Calculated properties

Zr$_{3}$TlS (space group Cmcm) / DFT (r2SCAN) / CIELAB lightness: 76 / color coordinate a*: 1 / yellowness (b*): 2 / C* (CIELAB color): 3
Rh$_{2}$ZrSb (space group P6$_{3}$/mmc) / DFT (r2SCAN) / CIELAB lightness: 70 / color coordinate a*: 3 / yellowness (b*): -9 / C* (CIELAB color): 10